DFT results

MACE-MPA-0 (machine-learned potential) gives MoAl3 (space group P63/mmc) a shear modulus (Hill average) of 26.18 GPa, a Young's modulus (Hill average) of 74.72 GPa, an elastic constant C11 of 246.0 GPa, an elastic constant C12 of 226.6 GPa, an elastic constant C13 of 90.73 GPa and an elastic constant C33 of 256.6 GPa.